Boltzmann equation in r2SCAN predicts that trigonal gallium aluminum nitride Ga2AlN3 (P3m1, #156) (temperature: 300) has a mean lattice thermal conductivity in r2SCAN at 300 K of 116.9 W/(m K), a lattice thermal conductivity in its worst direction at 300 K by the Boltzmann equation in r2SCAN of 54.18 W/(m K), a ratio of the best direction's lattice thermal conductivity to the worst's at 300 K by the Boltzmann equation in r2SCAN of 2.74 and a mean width of the phonons, as a share of their frequency, at 300 K by the Boltzmann equation in r2SCAN of 0.18 %.

Boltzmann equation in r2SCAN gives orthorhombic cesium zinc telluride Cs2ZnTe2 (Ibam, #72) (temperature: 300) a mean lattice thermal conductivity in r2SCAN at 300 K of 0.72 W/(m K), a lattice thermal conductivity in its worst direction at 300 K by the Boltzmann equation in r2SCAN of 0.40 W/(m K), a ratio of the best direction's lattice thermal conductivity to the worst's at 300 K by the Boltzmann equation in r2SCAN of 3.09, a mean width of the phonons, as a share of their frequency, at 300 K by the Boltzmann equation in r2SCAN of 3.64 % and a share of the lattice thermal conductivity that is tunnelling between modes at 300 K by the Boltzmann equation in r2SCAN of 9.30 %.

Boltzmann equation in r2SCAN gives orthorhombic cesium yttrium antimonide Cs3YSb2 (Ibam, #72) (temperature: 300) a mean lattice thermal conductivity in r2SCAN at 300 K of 0.47 W/(m K), a lattice thermal conductivity in its worst direction at 300 K by the Boltzmann equation in r2SCAN of 0.37 W/(m K), a ratio of the best direction's lattice thermal conductivity to the worst's at 300 K by the Boltzmann equation in r2SCAN of 1.84, a mean width of the phonons, as a share of their frequency, at 300 K by the Boltzmann equation in r2SCAN of 4.02 % and a share of the lattice thermal conductivity that is tunnelling between modes at 300 K by the Boltzmann equation in r2SCAN of 16.35 %.

Boltzmann equation in r2SCAN gives trigonal Mg2Hf(CN2)N2 (P-3m1, #164) (temperature: 300) a mean lattice thermal conductivity in r2SCAN at 300 K of 13.1 W/(m K), a mean width of the phonons, as a share of their frequency, at 300 K by the Boltzmann equation in r2SCAN of 1.64 % and a share of the lattice thermal conductivity that is tunnelling between modes at 300 K by the Boltzmann equation in r2SCAN of 1.96 %.